At the rev-vdW-DF2 level, the band of the symmetric C-H stretch of CH3 bonded to Si (2 modes per cell) at the reacting site after the step O-H* + SiMe3(OEt) → O-SiMe2(OEt)* + CH4 on amorphous SiO2 with 4.1 OH per nm² (1.5 nm² cell) (remark: not checked against measurements; one small patch, and a learned potential made the glass; the product may have lower forms) shows an integrated IR absorption intensity per cell, polarised along the surface normal of 0.9 km/mol.